Calculated properties

## SnAgYb (space group P-6m2, no. 187)
PBEsol results
PBEsol energy gap between non-f states at the valency found in the Hubbard-I limit: 0.0 eV